Computed values

## HgZnSSe (R3m), -3.6% uniaxial strain along [0001], other dimensions held
GGA-PBEsol results
average nearest-neighbor distance ⟨dNN⟩: 2.412 Å
smallest first-neighbour distance of selenium: 2.396 Å
d_max from Se to its first coordination shell: 2.579 Å

## CrTaNb2N4 (R-3m), on the lattice of TiTaNb2N4
GGA-PBEsol results
average nearest-neighbor distance ⟨dNN⟩: 2.151 Å
average distance from the Cr site to its 6 nearest neighbors: 2.090 Å

## lead bromide (Pnma), in the PbCl2 lattice
GGA-PBEsol results
average nearest-neighbor distance ⟨dNN⟩: 2.959 Å
average Br-site bond length (first coordination sphere): 3.009 Å

## SnSiO4 (Pnc2), +2.25% shear strain between [001] and [010]
GGA-PBE results
average nearest-neighbor distance ⟨dNN⟩: 1.770 Å
smallest first-neighbour distance of tin: 2.033 Å
d_max from Sn to its first coordination shell: 2.147 Å

## cubic CsPbF3 (Pm-3m), +2% biaxial strain in the (001) plane, other dimensions held
GGA-PBE results
average nearest-neighbor distance ⟨dNN⟩: 2.677 Å
smallest first-neighbour distance of fluorine: 2.448 Å
d_max from F to its first coordination shell: 2.497 Å

## MoSe4Ta, two-dimensional crystal
GGA-PBEsol results
average nearest-neighbor distance ⟨dNN⟩: 2.542 Å
thickness d from the bottommost to the topmost atom: 3.338 Å
cell parameter a: 3.352 Å
unit-cell parameter b: 5.814 Å
average distance from the Ta site to its 6 nearest neighbors: 2.566 Å

## HfTi3O8 (P2/m), -1.5% biaxial strain in the (100) plane, other dimensions held
LDA results
average nearest-neighbor distance ⟨dNN⟩: 1.933 Å
smallest first-neighbour distance of oxygen: 1.923 Å
d_max from O to its first coordination shell: 2.045 Å

## AsGa6P4Sb (Cm), in the In6P4SbAs lattice
GGA-PBEsol results
average nearest-neighbor distance ⟨dNN⟩: 2.558 Å
average distance from the Ga site to its 4 nearest neighbors: 2.607 Å

## AuBaBi (P63/mmc), in the BaAgBi lattice
GGA-PBEsol results
average nearest-neighbor distance ⟨dNN⟩: 3.109 Å
average distance from the Au site to its 3 nearest neighbors: 2.841 Å

## ZrSSe, sheet
GGA-PBEsol results
average nearest-neighbor distance ⟨dNN⟩: 2.590 Å
thickness d from the bottommost to the topmost atom: 3.026 Å
cell parameter a: 3.687 Å
average distance from the Zr site to its 6 nearest neighbors: 2.613 Å

## rubidium tetrachloropalladate (P4/mmm), in the Cs2PdCl4 lattice
GGA-PBE results
average nearest-neighbor distance ⟨dNN⟩: 2.697 Å
average distance from the Rb site to its 8 nearest neighbors: 3.603 Å

## TaNbC2 (P-6), on the lattice of TaNbN2
GGA-PBEsol results
average nearest-neighbor distance ⟨dNN⟩: 2.116 Å
average distance from the C site to its 5 nearest neighbors: 2.132 Å

## BiSe4Ta (P-6m2), +3% (0001) biaxial strain, out-of-plane dimension fixed
PBE+D3(BJ) results
average nearest-neighbor distance ⟨dNN⟩: 2.774 Å
smallest first-neighbour distance of selenium: 2.659 Å
d_max from Se to its first coordination shell: 2.889 Å

## strontium selenide (Fm-3m), in the CaSe lattice
GGA-PBEsol results
average nearest-neighbor distance ⟨dNN⟩: 2.938 Å
average distance from the Sr site to its 6 nearest neighbors: 2.938 Å

## CdHgSTe (R3m), +3% (0001) biaxial strain, out-of-plane dimension fixed
GGA-PBE results
average nearest-neighbor distance ⟨dNN⟩: 2.690 Å
smallest first-neighbour distance of sulfur: 2.568 Å
d_max from S to its first coordination shell: 2.763 Å

## FeMnNiPd (P4mm), strained +3.38% in shear between [100] and [001]
GGA-PBEsol results
average nearest-neighbor distance ⟨dNN⟩: 2.495 Å
smallest first-neighbour distance of nickel: 2.445 Å
d_max from Ni to its first coordination shell: 2.670 Å